Within r²SCAN, YCoSi (P63/mmc) is found to have an elastic shear modulus of 38 GPa and a Young modulus of 102 GPa.

Within r²SCAN, melilite-type Y2Be2SiO7 is found to have an elastic shear modulus of 97 GPa and a Young modulus of 245 GPa.

KYS2 (I41/amd) was studied in r²SCAN, where its elastic shear modulus equals 30 GPa and its Young modulus equals 75 GPa.

LuNiO2 (P63/mcm) was studied in r²SCAN+U, where its elastic shear modulus equals 46 GPa and its Young modulus equals 125 GPa.